Computed values

DFT (LDA) predicts that In substituting for Hg in Cd3Hg2S3Se2 in C2 (1 in 6) has a calculated gap between filled and empty levels of 0.000 eV.
r2SCAN+SOC predicts that monoclinic ordered InP0.2As0.6Sb0.2 in C2 has a calculated gap between filled and empty levels of 0.000 eV.
DFT (PBEsol) predicts that a Br atom occupying a Se lattice site (Br_Se) (site 3 of 4) in trigonal MgPb2Se3 in P-3m1 (1 in 18) has a calculated gap between filled and empty levels of 0.000 eV.
DFT (PBEsol) predicts that a neutral As vacancy in CuIn2AsTe2 in I-4m2 (30-atom cell) has a calculated gap between filled and empty levels of 0.000 eV.
DFT (PBEsol) predicts that a neutral In vacancy (V_In) (site 2 of 4) in triclinic ordered In0.8Ga0.2P0.4Sb0.6 in P1 (30-atom cell) has a calculated gap between filled and empty levels of 0.000 eV.
r2SCAN+D4 gives a neutral H interstitial (H_i) in tetragonal Ga2InP3 in P-4m2 (24-atom cell) a calculated gap between filled and empty levels of 0.000 eV.
DD-RSH-CAM predicts that a Pb atom occupying an Al lattice site (Pb_Al) (site 1 of 2) in monoclinic Al4O7Sr in C2/c (1 in 16) has a calculated gap between filled and empty levels of 3.930 eV, a net spin moment of the cell of 1 μB and a largest spin moment on one atom of 0.315 μB.
hybrid DFT (HSE06) predicts that a Si atom occupying a B lattice site (Si_B) (site 4 of 4) in trigonal AlB2P3 in P3m1 (25% Si) has a calculated gap between filled and empty levels of 0.000 eV.
DFT (PBEsol) predicts that tetragonal AlFe2Ta in P4/mmm has a calculated gap between filled and empty levels of 0.000 eV.
DFT (r2SCAN) gives a Cl atom occupying a S lattice site (Cl_S) (site 2 of 2) in monoclinic BNa3S3 in C2/c (1 in 12) a calculated gap between filled and empty levels of 1.306 eV.
DFT (r2SCAN) predicts that Au substituting for Ge (site 1 of 2) in γ-GeSe in P63mc (1 in 16) has a calculated gap between filled and empty levels of 0.000 eV.
DFT (PBEsol) predicts that a neutral As vacancy (V_As) (site 1 of 5) in trigonal As5Ga6Sb in P3m1 (36-atom cell) has a calculated gap between filled and empty levels of 0.000 eV.